First-principles data

| compound | case | method | remark | result |
|---|---|---|---|---|
| amorphous In-Ga-Zn oxide (In:Ga:Zn = 3:1:1) | O atom (bonded to 4 In; 2.66 Å from the defect) at interstitial H (charge -1; as H on metal; nearest metals In at 1.8 Å, In at 2.2 Å, Ga at 2.6 Å, In at 2.8 Å and In at 3.4 Å) | LAK on r2SCAN geometries | such values missed their lab check; a learned potential made the glass; usually not the lowest form at this charge; includes a lasting rearrangement of the glass | C_Q(¹⁷O) 3.05 MHz |
| Cu native-oxide surrogate, Cu2O(100) with 5.6 bridging OH per square nanometer | reaction O-H* + Hf(NMe2)4 → O-Hf(NMe2)3* + HNMe2 (Hf(NMe2)4 = tetrakis(dimethylamido)hafnium) at a full inhibitor layer of acetylacetone (enol) (bound by Hacac + OH* → C5H7O2* + H2O; 2.8 per nm²), surface cell area 1.43 nm² | r2SCAN+rVV10 | - | Bader net atomic charge of the reacting O at the saddle point -1.27 e; Bader net atomic charge of the reacting H at the saddle point 0.54 e; Bader net atomic charge of the reacting Hf at the saddle point 2.50 e; Bader net atomic charge of the reacting N at the saddle point -1.24 e |
| amorphous 1:1:2 indium-gallium-zinc oxide | Ga atom (bonded to 4 O at 1.80 to 1.91 Å), pristine, quenched model 4 | r2SCAN | such values missed their lab check; a learned potential made the glass | ⁷¹Ga NMR quadrupolar coupling parameter C_Q 18.5 MHz; EFG asymmetry parameter η 0.68 |
| amorphous SiO2 surface with an OH density of 4.1 nm⁻² | reaction O-H* + RuCp2 → O-Ru(C5H5)* + CpH (RuCp2 = bis(cyclopentadienyl)ruthenium), surface cell area 1.45 nm² | r2SCAN+rVV10 | this method missed its lab check on barriers; one patch of a glass that a learned potential made; the reference surface relaxed to a lower form; the slab has a lower form | TS energy relative to separated reactants 0.58 eV |
| SiHSiH* on Ru(10-15) | - | rev-vdW-DF2 | an adsorbate has partly split | smallest bond length between Si of the adsorbate and Ru of the surface 2.43 Å; Si–H bond length in the adsorbate 1.50 Å; internal Si-Si bond length of the adsorbate 2.90 Å |
| amorphous 2:2:1 indium-gallium-zinc oxide | O atom (bonded to 2 In and 1 Ga; 2.71 Å from the defect) at interstitial H (charge -1; as H on metal; nearest metals In at 1.8 Å, In at 2.1 Å, Ga at 3.3 Å, Zn at 3.4 Å and In at 3.6 Å) | r2SCAN | not checked against measurements; a learned potential made the glass; usually not the lowest form at this charge; without the cell's charged background, about 0.2 eV higher per unit of positive charge; with the core hole its sign may differ | initial-state oxygen 1s core-electron binding energy minus its mean value in the film without defects 0.07 eV; O 1s binding energy shift without final-state effects, relative to the same atom in the absence of the defect -0.22 eV |
| F-terminated Si(100)-(2×1), one F per dimer atom | etch step F2(g) → F (on a further Si) + F (on its neighbour Ge and a further Si), with the surface's Ge-Si parted (the first reaction of F2 near the Si-Ge dimer bond of (*Ge)2(*GeF)SiF; Ge in place of three of the site's Si neighbours), 1.18 nm² supercell | HSE06-D3(BJ)//r2SCAN+rVV10 | r2SCAN+rVV10 missed its lab check on barriers; another bond may react more easily | ΔE‡ relative to the adsorbed state 0.11 eV; TS energy relative to separated reactants 0.12 eV; transition-state energy relative to the final state, ETS − EFS 5.65 eV; overall activation barrier (maximum energy increase from any state to a subsequent one) 0.12 eV |
| the reaction MoBr2* + H* → MoBr* + HBr* on Mo(321) | - | RPBE//rev-vdW-DF2 | this method puts whole depositions too far uphill | reaction energy for separately adsorbed reactants and products 2.35 eV |